First-principles data

Calculations on the reaction SbCl3(g) → SbCl2* + Cl* (dissociative adsorption; SbCl2 goes to the Si rest atom and Cl to the Si adatom) at an adatom and the nearest rest atom (bare Si and bare Si) on clean Si(111)-2×2 adatom surface (lateral cell area of 1.54 nm²) with r2SCAN+rVV10 (remark: other bonds change too) yield a zero-point correction to the reaction energy (from the separated reactants to the product) of 0.01 eV. Calculations on the etch step (*N)3Si(NH2) + HF(g) → (*N)3SiF + NH3(g) (HF replacing NH2, with a neighbouring group of the surface as the proton's relay) on amorphous Si3N4 substrate covered with NH2 at 4.3 per nm² and NH at 4.3 per nm² (Si site, reactant r(Si-N) = 1.73, 1.73, 1.79, 1.79 Å, rupture of the 1.73 Å bond, A_cell = 1.16 nm²) with r2SCAN+rVV10 (remark: its edge-sharing tetrahedra may be unusually reactive; one patch of a glass that a learned potential made; one site of one small amorphous model; the surface is metastable, as it has a lower form) yield a zero-point correction to the reaction energy (from the separated reactants to the separated products) of 0.04 eV. Calculations on the reaction I* + H* → HI(g) (recombinative desorption) at the two atoms of one dimer (Ge-I and Ge-H) on otherwise Cl-passivated Ge(001)-2×1 surface (lateral cell area of 2.56 nm²) with r2SCAN+rVV10 yield a zero-point correction to the reaction energy (to the separated products) of -0.09 eV.